Simulation summary

Compound & Case & Method & Remark & ¹⁷O quadrupole coupling constant (C_Q) [MHz] \\
\hline
a-InGaZnO4 & O atom (bonded to 1 In and 2 Zn at 1.93 to 2.12 Å), pristine, quenched model 3 & HSE06 on r²SCAN geometries & such values missed their lab check; a learned potential made the glass & 4.42 \\
amorphous phase of In-Ga-Zn-O with 4:1:1 cation stoichiometry & O atom (bonded to 2 In, 1 Ga and 1 Zn at 2.00 to 2.24 Å), pristine, quenched model 2 & r²SCAN with semicore states & such values missed their lab check; a learned potential made the glass & -1.91 \\
amorphous phase of In-Ga-Zn-O with 3:1:2 cation stoichiometry & O atom (bonded to 3 In and 1 Zn; 3.17 Å from the defect) at an O vacancy (charge 0; the missing O was bonded to 3 In; nearest metals In at 1.8 Å, In at 1.8 Å, In at 2.1 Å, Ga at 3.6 Å and Zn at 3.7 Å) & HSE06 on r²SCAN geometries & such values missed their lab check; a learned potential made the glass & 1.89 \\
amorphous phase of In-Ga-Zn-O with 3:2:1 cation stoichiometry & O atom (bonded to 3 In and 1 Zn at 2.09 to 2.22 Å), pristine, quenched model 1 & r²SCAN with semicore states & such values missed their lab check; a learned potential made the glass & 3.63 \\